Computed values

gas-phase reaction WCl5 + Si(OH)(CH3)(OSiH3)2 → W(OSi(CH3)(OSiH3)2)Cl4 + HCl, second reactant: a molecular model of a silanol beside a methyl; surface modeled: a low-k organosilicate by ωB97X-D3(BJ) → W–Cl interatomic distance for the bond that reacts in the first reactant 2.30 Å, BO_Mayer(W–Cl) of the reacting bond in reactant 1 1.10, W Hirshfeld charge (first reactant) 0.51 e, length of the reacting H–O bond in the second reactant 0.96 Å, H–O Mayer bond order in the second reactant (reacting bond) 0.93
the transition state of the gas-phase abstraction WCl6 + CH3 → WCl5 + CH3Cl, doublet path by ωB97X-D3(BJ) → r_W–Cl (breaking bond) 2.27 Å, order of the breaking tungsten-chlorine bond from Mayer analysis 1.14, forming C–Cl bond length 2.74 Å, MBO(C···Cl) for the bond being formed 0.11
gas-phase insertion pathway from WO$_{2}$Cl$_{2}$ + SiH$_{2}$ to WO$_{2}$(SiH$_{2}$Cl)Cl by ωB97X-D3(BJ) → W–Cl interatomic distance for the bond that reacts in the first reactant 2.25 Å, BO_Mayer(W–Cl) of the reacting bond in reactant 1 1.09, W Hirshfeld charge (first reactant) 0.78 e
homogeneous gas reaction in which WF$_{6}$ and Al(CH$_{3}$)$_{2}$Cl swap ligands to yield WClF$_{5}$ and Al(CH$_{3}$)$_{2}$F by ωB97X-D3(BJ) → W-Cl bond length in the first product (bond formed by the reaction) 2.26 Å, W-Cl Mayer BO (bond formed, product 1) 1.21, charge on W in the first product from Hirshfeld population analysis 0.91 e, d(Al–F) of the new bond in the second product 1.67 Å, Mayer's bond order for the new aluminum-fluorine bond in the second-listed product 1.06, Hirshfeld charge of the aluminum atom in the second product 0.65 e
gaseous WClBr4, name: tetrabromochlorotungsten by ωB97X-D3(BJ) → W-Cl internuclear distance 2.211 Å, shortest W–Br bond length (central atom to ligand) 2.386 Å, max. central atom-ligand distance d(W-Br) 2.438 Å, smallest bromine–tungsten–bromine angle 88 degrees, θ$_{max}$(Br–W–Br) 174 degrees, min ∠Br-W-Cl 93 degrees
activated complex in the gas-phase reaction between WCl$_{5}$ and Si(CH$_{3}$)(OSiH$_{3}$)$_{3}$ yielding W(CH$_{3}$)Cl$_{4}$ and SiCl(OSiH$_{3}$)$_{3}$, doublet path; second reactant: a molecular model of a methyl; surface modeled: a low-k organosilicate by ωB97X-D3(BJ) → r_W–Cl (breaking bond) 2.51 Å, order of the breaking tungsten-chlorine bond from Mayer analysis 0.52, r_Si–C (breaking bond) 2.31 Å, order of the breaking silicon-carbon bond from Mayer analysis 0.35, forming W–C bond length 2.19 Å, MBO(W···C) for the bond being formed 0.87
the reactant complex of the gas-phase protolysis WCl5 + CH3OH → W(CH3O)Cl4 + HCl, doublet by ωB97X-D3(BJ) → W-Cl internuclear distance for the bond broken in going from reactants to products 2.33 Å, Mayer bond order (MBO) of the W–Cl bond cleaved during the reaction 1.01, H-O internuclear distance for the bond broken in going from reactants to products 0.97 Å, Mayer bond order (MBO) of the H–O bond cleaved during the reaction 0.92, W-O bond distance (bond that forms during the reaction) 2.21 Å, Mayer bond order of the new W–O bond made by the reaction 0.39
post-reaction complex of the ligand exchange WCl$_{5}$ + Si$_{2}$H$_{6}$ → WHCl$_{4}$ + SiH$_{3}$SiH$_{2}$Cl in the gas phase, multiplicity: doublet by ωB97X-D3(BJ) → W-Cl internuclear distance for the bond broken in going from reactants to products 2.69 Å, Mayer bond order (MBO) of the W–Cl bond cleaved during the reaction 0.33, Si-H internuclear distance for the bond broken in going from reactants to products 2.51 Å, Mayer bond order (MBO) of the Si–H bond cleaved during the reaction 0.03, W-H bond distance (bond that forms during the reaction) 1.69 Å, Mayer bond order of the new W–H bond made by the reaction 0.88